Calculations on SrAg$_{5}$Zn$_{2}$ (Immm, No. 71) with r²SCAN yield a mean Bader charge (Sr) of 1.41 e, a mean Bader charge (Ag) of -0.29 e and a mean Bader charge (Zn) of 0.03 e. With r²SCAN+rVV10, we obtain for C7H9AuN4S2 (P-1) a mean Bader charge (Au) of 0.17 e, a mean Bader charge (C) of 0.52 e, a mean Bader charge (N) of -1.34 e, a mean Bader charge (H) of 0.12 e and a mean Bader charge (S) of 0.24 e. With r²SCAN+U, we obtain for La$_{2}$NiScO$_{6}$ (P2$_{1}$/c, No. 14) a mean Bader charge (La) of 2.14 e, a mean Bader charge (Ni) of 1.47 e, a mean Bader charge (Sc) of 2.04 e and a mean Bader charge (O) of -1.30 e. With r²SCAN, we obtain for Sr$_{2}$BN$_{2}$I (P2$_{1}$/m, No. 11) a mean Bader charge (Sr) of 1.56 e, a mean Bader charge (B) of 2.11 e, a mean Bader charge (N) of -2.20 e and a mean Bader charge (I) of -0.82 e. With r²SCAN, we obtain for Y$_{2}$HfZrP$_{4}$ (P2/m, No. 10) a mean Bader charge (Y) of 1.77 e, a mean Bader charge (Hf) of 1.89 e, a mean Bader charge (Zr) of 1.82 e and a mean Bader charge (P) of -1.81 e. With r²SCAN, we obtain for Mg$_{5}$Au$_{3}$ (P6$_{3}$/mcm, No. 193) a mean Bader charge (Mg) of 1.55 e and a mean Bader charge (Au) of -2.58 e. Calculations on C$_{20}$H$_{18}$OS (P2$_{1}$, No. 4) with r²SCAN+rVV10 yield a mean Bader charge (C) of 0.01 e, a mean Bader charge (H) of 0.04 e, a mean Bader charge (O) of -1.22 e and a mean Bader charge (S) of 0.30 e. Calculations on La$_{4}$FeSn (Immm, No. 71) with r²SCAN yield a mean Bader charge (La) of 0.81 e, a mean Bader charge (Fe) of -1.33 e and a mean Bader charge (Sn) of -1.90 e. Calculations on SmMn7O12 (Im-3) with r²SCAN+U yield a mean Bader charge (Sm) of 2.23 e, a mean Bader charge (Mn) of 1.81 e and a mean Bader charge (O) of -1.24 e. Calculations on rhombohedral Rb3Sc3US8 (R-3m, no. 166) with r²SCAN+rVV10 yield a mean Bader charge (Rb) of 0.81 e, a mean Bader charge (Sc) of 1.89 e, a mean Bader charge (U) of 2.11 e and a mean Bader charge (S) of -1.28 e. With r²SCAN+U, we obtain for BaSr2Fe2O6 (I4/mmm) a mean Bader charge (Ba) of 1.54 e, a mean Bader charge (Sr) of 1.60 e, a mean Bader charge (Fe) of 1.75 e and a mean Bader charge (O) of -1.37 e. With r²SCAN+rVV10, we obtain for RaHfS3 (Pm-3m) a mean Bader charge (Ra) of 1.59 e, a mean Bader charge (Hf) of 2.26 e and a mean Bader charge (S) of -1.28 e. Calculations on Tl$_{5}$Te$_{2}$I (I4/mcm, No. 140) with r²SCAN+rVV10 yield a mean Bader charge (Tl) of 0.42 e, a mean Bader charge (Te) of -0.75 e and a mean Bader charge (I) of -0.58 e. Calculations on Ti$_{3}$VN (Pm$\bar{3}$m, No. 221) with r²SCAN yield a mean Bader charge (Ti) of 0.99 e, a mean Bader charge (V) of -0.93 e and a mean Bader charge (N) of -2.05 e. With r²SCAN, we obtain for RaSr$_{3}$Pd$_{2}$O$_{4}$F$_{4}$ (P4mm, No. 99) a mean Bader charge (Ra) of 1.63 e, a mean Bader charge (Sr) of 1.66 e, a mean Bader charge (Pd) of 0.77 e, a mean Bader charge (O) of -1.18 e and a mean Bader charge (F) of -0.86 e. With r²SCAN+rVV10, we obtain for ordered Mg$_{0.2}$Hg$_{0.8}$Se (P3m1, No. 156) a mean Bader charge (Mg) of 1.65 e, a mean Bader charge (Hg) of 0.44 e and a mean Bader charge (Se) of -0.68 e.